Simulation summary

1. α-cristobalite SiO2(101) surface with 4.9 single silanol groups per nm², band of the bend of CH bonded to two C and Ru (mixed with the Si-O stretch of OH bonded to Ru and Si; the 5th highest in wavenumber of 5 such; 7 modes per cell) at the reacting site before the step O-Ru(C5H5)* + H2O → O-Ru(OH)* + CpH (earlier: RuCp2 binds at O-H and loses Cp as CpH), 1.6 nm² cell: r2SCAN+rVV10 assigned motion's contribution to the vibrational band 66 %